crystal & theory & Hirshfeld charge on the Os in the first reactant [e] & B-H distance (reacting bond in the second reactant) [Å] & B-H Mayer bond order (reacting bond in the second reactant) & Hirshfeld charge on the B in the second reactant [e] \\
\hline
gas-phase reaction between OsO$_{4}$ and BH$_{3}$ yielding the addition product OsH(O)$_{3}$(BH$_{2}$O) & ωB97X-D3(BJ) & 0.97 & 1.20 & 0.98 & 0.18 \\